Computed values

| compound | system | method | remark | transition level above valence band of 4H-SiC (+1/0) [eV] |
|---|---|---|---|---|
| a C vacancy near the interface of SiO2 on the polar faces of 4H-SiC | 1.3 Å into the 4H-SiC from interface 1, the Si face, (0001), of 4H-SiC against SiO2, at a site bonded to 4 Si | r²SCAN | one site in one model; the defect moves or rebonds away from this site; includes a wider rearrangement of the stack; the same calculation in HSE06 missed its lab check | 1.23 |